First-principles data

With r2SCAN+D3(BJ), we obtain for Te2P2S (R-3m) (on the lattice of Te2As2S) a calculated energy gap of 0.34 eV.

With DFT (r2SCAN), we obtain for trigonal Ca2SrBaO2S2 (No. 156) a minimum optical phonon frequency ω_min at the Γ point (imaginary modes negative) of 53.91 cm⁻¹, a one-third of the trace of the high-frequency dielectric tensor of 3.667, a mean long-wavelength refractive index of 1.915 and a ne − no of -0.005.

With BEEF-vdW, we obtain for CoRu3Pd4Si4 (I-42m) (remark: doubtful: it includes the strain energy of another functional's geometry) an enthalpy of mixing ΔH_mix from the P4/nmm end members CoPdSi and RuPdSi of 9.135 meV/atom.

Calculations on trigonal SnGe6C (No. 156) (+2.25% axial strain in the [0001] direction) with GFN1-xTB (tight binding) yield an atomic volume of 22.5 A^3/atom.